Simulation summary

Compound	Space group	System	Method	Result
GdGa	Cmcm	(001) surface, top layer GdGa, then GdGa	r2SCAN	m_loc of the uppermost Gd sites 7.27 μ_B
rutile-like cobalt dicyanamide	-	(010) surface, top layer N, then 2 C	r2SCAN	m_loc of the uppermost Co sites 2.51 μ_B
farringtonite-type cobalt(II) phosphate	-	(001) surface, top layer a half-occupied layer of Co, then O	r²SCAN+U	m_loc of the uppermost Co sites 2.46 μ_B
TiRu3O8	Immm	(110) surface, top layer a half-occupied layer of Ti, then O	r2SCAN	m_loc of the uppermost Ru sites 0.59 μ_B
calcite-type chromium borate	-	(10-14) surface, top layer O, then CrBO	r²SCAN+U	m_loc of the uppermost Cr sites 2.40 μ_B
bcc chromium	-	(211) surface, top layer Cr, then Cr	r2SCAN	m_loc of the uppermost Cr sites 3.27 μ_B
rhombohedral lanthanum ferrite	-	(10-11) surface, top layer a half-occupied layer of LaO, then O	r²SCAN+U	m_loc of the uppermost Fe sites 3.67 μ_B
barium hexafluoroiridate(IV)	R-3	(14-50) surface, top layer F (out of BaIrF2), then a half-occupied layer of F, a half-occupied layer of F, BaIrF (out of BaIrF2) and 2 F	r2SCAN	m_loc of the uppermost Ir sites 0.54 μ_B
NiTi3S6	R-3	(10-10) surface, ending in NiTi3S6 over NiTi3S6	r2SCAN	m_loc of the uppermost Ni sites 0.70 μ_B; m_loc of the uppermost Ti sites 0.10 μ_B
Ca2Fe2Si2C	C2/m	(20-1) surface, ending in Si over Fe	r2SCAN	m_loc of the uppermost Fe sites 1.44 μ_B
diiron arsenide	P4/nmm	(101) surface, top layer Fe, then Fe and As	r2SCAN	m_loc of the uppermost Fe sites 2.44 μ_B
Ce2NCl3	Ibam	(110) surface, ending in half a plane of Cl over Cl	r²SCAN+U	m_loc of the uppermost Ce sites 0.93 μ_B